Computed values

We ran DD-PBE0 on HSE06 geometries on B on C's site next to Be on Si's site in 4H-SiC (P63mc) (4H polytype, charge 0, spin 1/2, on the hexagonal site of Si and the quasi-cubic site of C, about Cs symmetry, nucleus: C with 4 Si at 1.87 to 1.90 Å, 3.12 Å from the atom with the most spin, mean of 2 alike) (remark: this charge is never the stable one; probably depends on the cell's size) and found that its isotropic ¹³C hyperfine coupling a is 2.66 MHz, its axial ¹³C hyperfine coupling b (A∥ = a + 2b) is 4.32 MHz and its net spin on the atom (in its Voronoi cell) is 0.038 electrons. When Co on C's site in C (Fd-3m) (charge -2, spin 3/2, about Td symmetry, nucleus: C with 4 C at 1.54 Å, 4.62 Å from the atom with the most spin, mean of 4 alike) is calculated with r²SCAN on HSE06 geometries (remark: in a test radical the isotropic part was over 25% off the all-electron value), the isotropic ¹³C hyperfine coupling a is 2.05 MHz and the axial ¹³C hyperfine coupling b (A∥ = a + 2b) is 0.14 MHz.